Computed values

At the r²SCAN with spin–orbit coupling level, p-type carriers in IrSi₃P₃ [P2₁] shows a thermopower at 300 K for a doping level of 1e+18 cm⁻³ of 612 μV K⁻¹, a thermopower at 300 K for a doping level of 1e+19 cm⁻³ of 415 μV K⁻¹, a thermopower at 300 K for a doping level of 1e+20 cm⁻³ of 229 μV K⁻¹ and a thermopower at 300 K for a doping level of 1e+21 cm⁻³ of 73 μV K⁻¹.
According to r²SCAN with spin–orbit coupling, electrons in the conduction band of YO(NO₃) [Pcca] (remark: The electrons are so heavy that they may hop rather than move in bands, which the calculation assumes) has a thermopower at 300 K for a doping level of 1e+18 cm⁻³ of -790 μV K⁻¹, a thermopower at 300 K for a doping level of 1e+19 cm⁻³ of -592 μV K⁻¹, a thermopower at 300 K for a doping level of 1e+20 cm⁻³ of -393 μV K⁻¹ and a thermopower at 300 K for a doping level of 1e+21 cm⁻³ of -192 μV K⁻¹.
According to r²SCAN with spin–orbit coupling, p-type carriers in TlCu₂TaS₄ [Ama2] has a thermopower at 300 K for a doping level of 1e+18 cm⁻³ of 643 μV K⁻¹, a thermopower at 300 K for a doping level of 1e+19 cm⁻³ of 446 μV K⁻¹, a thermopower at 300 K for a doping level of 1e+20 cm⁻³ of 257 μV K⁻¹ and a thermopower at 300 K for a doping level of 1e+21 cm⁻³ of 89 μV K⁻¹.
At the HSE06 with spin–orbit coupling level, electrons in the conduction band of MgCdSe₂ [R3m] shows a thermopower at 300 K for a doping level of 1e+18 cm⁻³ of -261 μV K⁻¹, a thermopower at 300 K for a doping level of 1e+19 cm⁻³ of -98 μV K⁻¹ and a thermopower at 300 K for a doping level of 1e+20 cm⁻³ of -26 μV K⁻¹.